DFT results

Nb2Ru3Ga [Cmmm] by r2SCAN => Re ε_r at 633 nm wavelength 21, ε″(633 nm) 25
La2YPt9 [R-3m] by r2SCAN => Re ε_r at 633 nm wavelength -4.5, ε″(633 nm) 24
Sr2AuSb2 [C2/m] by r2SCAN+rVV10 => Re ε_r at 633 nm wavelength 12, ε″(633 nm) 13
Sr2Cu4GeSb3 [P-4m2] by r2SCAN => Re ε_r at 633 nm wavelength 5.4, ε″(633 nm) 7.2
BaAuAl6 [P4/mmm] by r2SCAN => Re ε_r at 633 nm wavelength 8.6, ε″(633 nm) 22
KNb4O6 [P4/mmm] by r2SCAN => Re ε_r at 633 nm wavelength 5.9, ε″(633 nm) 13
telluropalladinite (Pd9Te4) by r2SCAN => Re ε_r at 633 nm wavelength -5.5, ε″(633 nm) 16
YScZnGa [F-43m] by r2SCAN => Re ε_r at 633 nm wavelength 1.6, ε″(633 nm) 25
MgCu3Ga3 [R-3] by r2SCAN => Re ε_r at 633 nm wavelength 9.8, ε″(633 nm) 17
Sr5YIn6 [Immm] by r2SCAN => Re ε_r at 633 nm wavelength -6.7, ε″(633 nm) 17
Zr3PtAl3 [Cmcm] by r2SCAN => Re ε_r at 633 nm wavelength -0.21, ε″(633 nm) 17
CaRh6Ge3Sb [P-6m2] by r2SCAN => Re ε_r at 633 nm wavelength -1.1, ε″(633 nm) 22
Ag by r2SCAN => Re ε_r at 633 nm wavelength -18, ε″(633 nm) 1.2
Zr6PtC4 [Cmcm] by r2SCAN => Re ε_r at 633 nm wavelength 2.1, ε″(633 nm) 12
Y6Ni2Ru [Immm] by r2SCAN => Re ε_r at 633 nm wavelength -0.57, ε″(633 nm) 22
La6RuRh2Ir [R3] by r2SCAN => Re ε_r at 633 nm wavelength 3.2, ε″(633 nm) 19
SrLaPdAg [Amm2] by r2SCAN => Re ε_r at 633 nm wavelength -2.6, ε″(633 nm) 13
La4Si2Sb [I-42d] by r2SCAN => Re ε_r at 633 nm wavelength 5.3, ε″(633 nm) 13
CuBi [Pmma] by r2SCAN+rVV10 => Re ε_r at 633 nm wavelength -1.6, ε″(633 nm) 19
Ba5SiAt4 [I4/m] by r2SCAN+rVV10 => Re ε_r at 633 nm wavelength 1.4, ε″(633 nm) 4.6
Ba2SrGa2 [P-3m1] by r2SCAN => Re ε_r at 633 nm wavelength -6.1, ε″(633 nm) 13
SrGa4Sn2 [C2/c] by r2SCAN => Re ε_r at 633 nm wavelength -11, ε″(633 nm) 35
Nb2SnC MAX phase [P63/mmc] by r2SCAN => Re ε_r at 633 nm wavelength -2.9, ε″(633 nm) 16
Zr4RhAg [P4/mmm] by r2SCAN => Re ε_r at 633 nm wavelength -0.20, ε″(633 nm) 27
Zr3Ir [Cmcm] by r2SCAN => Re ε_r at 633 nm wavelength -3.1, ε″(633 nm) 23
Sr3In8Ga3 [Immm] by r2SCAN => Re ε_r at 633 nm wavelength -6.0, ε″(633 nm) 26
UCuP2 [I4/mmm] by r2SCAN => Re ε_r at 633 nm wavelength 7.0, ε″(633 nm) 22
Y2Ru5SnB2 [P4/mbm] by r2SCAN => Re ε_r at 633 nm wavelength 2.3, ε″(633 nm) 13
VRhPt [Cmcm] by r2SCAN => Re ε_r at 633 nm wavelength 5.8, ε″(633 nm) 45
ScMgRh4In2 [P4/mmm] by r2SCAN => Re ε_r at 633 nm wavelength -1.3, ε″(633 nm) 21
Ti4VIr3 [Pmmm] by r2SCAN => Re ε_r at 633 nm wavelength 2.6, ε″(633 nm) 33
Mg2Pd3Au2 [C2/m] by r2SCAN => Re ε_r at 633 nm wavelength -5.6, ε″(633 nm) 13